DFT results

a WSe₂/HfNI heterobilayer was studied in r2SCAN+rVV10, where its binding energy between the layers equals 16.4 meV Å⁻², its interlayer distance equals 3.71 angstrom and its interfacial dipole shift equals 0.0640 eV.
Within r2SCAN+rVV10, a WS₂/SnSb₂Te₄ heterobilayer is found to have a binding energy between the layers of 15.9 meV Å⁻², an interlayer distance of 3.51 angstrom and an interfacial dipole shift of 0.0650 eV.
Within r2SCAN+rVV10, SrFI on GeS is found to have a binding energy between the layers of 12.2 meV Å⁻², an interlayer distance of 3.52 angstrom and an interfacial dipole shift of -0.138 eV.
a Mo₀.₂₅W₀.₇₅Se₂/MoSeS heterobilayer was studied in r2SCAN+rVV10, where its binding energy between the layers equals 17.5 meV Å⁻², its interlayer distance equals 3.46 angstrom and its interfacial dipole shift equals -0.0666 eV.
Within r2SCAN+rVV10, a CaFI/HfNI heterobilayer is found to have a binding energy between the layers of 11.9 meV Å⁻², an interlayer distance of 3.84 angstrom and an interfacial dipole shift of -0.000510 eV.
Within r2SCAN+rVV10, a SrFI/CdPSe₃ heterobilayer is found to have a binding energy between the layers of 10.0 meV Å⁻², an interlayer distance of 3.75 angstrom and an interfacial dipole shift of -0.0266 eV.
Within r2SCAN+rVV10, GeBi2Te4 on SnS is found to have a binding energy between the layers of 18.4 meV Å⁻², an interlayer distance of 3.37 angstrom and an interfacial dipole shift of 0.0763 eV.
a SnSe/MoSSe heterobilayer was studied in r2SCAN+rVV10, where its binding energy between the layers equals 20.8 meV Å⁻², its interlayer distance equals 3.39 angstrom and its interfacial dipole shift equals -0.0615 eV.
a PtSeS/ZrSeS heterobilayer was studied in r2SCAN+rVV10, where its binding energy between the layers equals 14.1 meV Å⁻², its interlayer distance equals 3.27 angstrom and its interfacial dipole shift equals 0.0143 eV.
Within r2SCAN+rVV10, a HfSe₂/WSSe heterobilayer is found to have a binding energy between the layers of 15.7 meV Å⁻², an interlayer distance of 3.54 angstrom and an interfacial dipole shift of 0.0665 eV.
an YOI/Mo₀.₅W₀.₅Te₂ heterobilayer was studied in r2SCAN+rVV10, where its binding energy between the layers equals 13.3 meV Å⁻², its interlayer distance equals 3.88 angstrom and its interfacial dipole shift equals -0.0783 eV.
Within r2SCAN+rVV10, a WSeTe/WTe₂ heterobilayer is found to have a binding energy between the layers of 17.4 meV Å⁻², an interlayer distance of 3.91 angstrom and an interfacial dipole shift of -0.0373 eV.
Within r2SCAN+rVV10, a Bi₂Te₂Se/PbI₂ heterobilayer is found to have a binding energy between the layers of 10.3 meV Å⁻², an interlayer distance of 3.73 angstrom and an interfacial dipole shift of 0.0568 eV.
a BiClTe/GeS heterobilayer was studied in r2SCAN+rVV10, where its binding energy between the layers equals 15.6 meV Å⁻², its interlayer distance equals 3.43 angstrom and its interfacial dipole shift equals -0.0642 eV.
Within r2SCAN+rVV10, a PtTeS/PtSe₂ heterobilayer is found to have a binding energy between the layers of 15.9 meV Å⁻², an interlayer distance of 3.24 angstrom and an interfacial dipole shift of 0.253 eV.
Within r2SCAN+rVV10, a WTe₂/SnSe heterobilayer is found to have a binding energy between the layers of 20.8 meV Å⁻², an interlayer distance of 3.54 angstrom and an interfacial dipole shift of -0.0758 eV.